hexagonal Al3AgY3Ge2 in P-62m, no. 189 by HSE06 hybrid DFT → density of states within about 0.2 eV of the Fermi level 0.354 states/eV per atom
trigonal SnNa2As2 in P-3m1, no. 164 by PET-OMat-S (machine-learned potential) → bulk modulus 29 GPa
In2Ga2S5Se in C2 by MACE-MPA-0 (machine-learned potential) → formation energy -0.46 eV/atom
orthorhombic ordered Zr3Mo0.5W1.5 in Amm2, no. 38 by PET-MAD-S 1.6 (machine-learned potential) → lowest optical phonon at the zone centre (negative if imaginary) -25.47 cm⁻¹
tetragonal SnInCuS4 in I-4, no. 82 by DFT (PBEsol) → mean electron effective mass 0.13 m_e
orthorhombic TlNi5 in Cmmm, no. 65 by r2SCAN meta-GGA → volume 12.3 Å³/atom
chalcopyrite CuGaSe2 in I-42d, +1.6% uniaxial strain along [100] by r2SCAN meta-GGA → energy relative to the unstrained cell 0.967 meV/atom, uniaxial stress, positive in tension 0.903 GPa
double perovskite HoBa2SbO6, under biaxial strain of -3% in the (001) plane by HSE06 hybrid DFT (remark: not the ground state) → net magnetic moment 0.40 μB/atom
orthorhombic Sc4Sb3S in Cmmm, no. 65, fixed Sc4As3S cell by DFT (PBEsol) → density of states within about 0.2 eV of the Fermi level 0.328 states/eV per atom
SrH2CaO2BrCl in Cm by GW (G0W0 from PBEsol) → calculated smallest direct gap 6.947 eV
Ga3BN2P2 in P-4m2 by r2SCAN meta-GGA (remark: without LO-TO splitting) → highest zone-center phonon frequency 719 cm-1
monoclinic BiPTe2S in P2/m, no. 10 by MS1 (remark: doubtful: the gap is so narrow that the bands may be inverted) → mean electron effective mass 0.10 m_e
orthorhombic Al2FeMnYC in Pmmm, no. 47 by r2SCAN meta-GGA (remark: doubtful: the cell isn't fully relaxed) → volume 14.0 Å³/atom
AgCu8 in I4/mmm by DFT (PBEsol) → formation energy 0.04 eV/atom
CmNi2 in Fd-3m by optB86b-vdW (remark: not the ground state) → net magnetic moment 2.32 μB/atom
monoclinic ordered Rb0.5Cs0.25K0.25AgS in C2/m, no. 12, under biaxial strain of +1% in the (100) plane by HSE06 hybrid DFT (remark: without LO-TO splitting) → highest zone-center phonon frequency 257 cm-1